Calculated properties

At the DFT-LDA level, GeSiS2Se2 (space group C2, No. 5) (remark: without LO-TO splitting) shows a highest zone-center phonon frequency of 519 cm⁻¹. At the PET-OMAD-S (machine-learned potential) level, Ga3N2P (space group I-4m2) (remark: without LO-TO splitting) shows a highest zone-center phonon frequency of 569 cm⁻¹. At the r2SCAN meta-GGA level, RbMgAuSe2 (space group P2/c, No. 13) (lattice fixed to that of KMgAuSe2) (remark: without LO-TO splitting) shows a highest zone-center phonon frequency of 322 cm⁻¹. According to HSE06 hybrid DFT, Y2CuZnSb2O2 (space group P-4m2, No. 115) (remark: without LO-TO splitting) has a highest zone-center phonon frequency of 504 cm⁻¹. At the PET-OMAD-S (machine-learned potential) level, In2GaBSb4 (space group Pmm2, No. 25) (remark: without LO-TO splitting) shows a highest zone-center phonon frequency of 491 cm⁻¹. According to LDA+SOC, HgZn3Te4 (space group Amm2) (remark: without LO-TO splitting) has a highest zone-center phonon frequency of 187 cm⁻¹. According to PET-MAD-S 1.6 (machine-learned potential), CsMgBeF5 (space group P1, No. 1) (remark: without LO-TO splitting) has a highest zone-center phonon frequency of 936 cm⁻¹. At the PET-OMat-S+D3(BJ) (machine-learned potential) level, InGaSe2I2 (space group Cm, No. 8) (remark: without LO-TO splitting) shows a highest zone-center phonon frequency of 251 cm⁻¹. According to DFT-LDA, BeAg2GeS4 (space group I-42m, No. 121) (remark: without LO-TO splitting) has a highest zone-center phonon frequency of 573 cm⁻¹. According to DFT (PBEsol), Zr4CN (space group Cmmm, No. 65) ((010)-plane biaxial strain: +2%, cell clamped out of plane) (remark: without LO-TO splitting) has a highest zone-center phonon frequency of 574 cm⁻¹. According to DFT (PBEsol), Mg2RhAl3 (space group R-3m, No. 166) (remark: without LO-TO splitting) has a highest zone-center phonon frequency of 464 cm⁻¹. At the DFT (PBEsol) level, diarsenic pentasulfide (As2S5) (space group Fdd2, No. 43) (remark: without LO-TO splitting) shows a highest zone-center phonon frequency of 499 cm⁻¹. According to PET-MAD-S 1.6 (machine-learned potential), In2Ga3P2As3 (space group Imm2) (-1% biaxial strain in the (001) plane) (remark: without LO-TO splitting) has a highest zone-center phonon frequency of 352 cm⁻¹. According to DFT (PBEsol), MgY3N (space group Pm-3m, No. 221) (remark: without LO-TO splitting) has a highest zone-center phonon frequency of 351 cm⁻¹. At the DFT (PBEsol) level, NaAlAsH (space group P63mc) (+2% uniaxial strain along [11-20], other dimensions held) (remark: without LO-TO splitting) shows a highest zone-center phonon frequency of 1599 cm⁻¹. At the optB88-vdW level, Cu3Au-type VIr3 (uniaxial strain ε = +1.5% along [001]) (remark: without LO-TO splitting) shows a highest zone-center phonon frequency of 176 cm⁻¹. At the PET-OMat-S (machine-learned potential) level, Pd4Ag (space group R-3m, No. 166) (remark: without LO-TO splitting) shows a highest zone-center phonon frequency of 200 cm⁻¹. According to DFT (PBEsol), MgCu2Ga (space group P4/mmm, No. 123) (applied [100]–[001] shear of +1.2%) (remark: without LO-TO splitting) has a highest zone-center phonon frequency of 304 cm⁻¹. According to r2SCAN meta-GGA, Al2B3P4Sb (space group R3m) (on the lattice of Al2B3P4As) (remark: without LO-TO splitting) has a highest zone-center phonon frequency of 802 cm⁻¹. At the HSEsol+SOC level, ordered CdS0.75Te0.25 (space group Cm, No. 8) (remark: without LO-TO splitting) shows a highest zone-center phonon frequency of 289 cm⁻¹. At the PET-MAD-S 1.6 (machine-learned potential) level, K4Na2PAs (space group P-6m2, No. 187) (remark: without LO-TO splitting) shows a highest zone-center phonon frequency of 174 cm⁻¹. At the DFT (PBEsol) level, Cd2Si2PSbAs2 (space group C2, No. 5) (uniaxial strain ε = -1% along [010]) (remark: without LO-TO splitting) shows a highest zone-center phonon frequency of 446 cm⁻¹. At the r2SCAN meta-GGA level, MgHg3S2Te2 (space group Pm) (+1.6% biaxial strain in the (001) plane) (remark: without LO-TO splitting) shows a highest zone-center phonon frequency of 344 cm⁻¹. At the r²SCAN+rVV10 level, MnSnTaS6 (space group P3m1, No. 156) (remark: without LO-TO splitting) shows a highest zone-center phonon frequency of 391 cm⁻¹.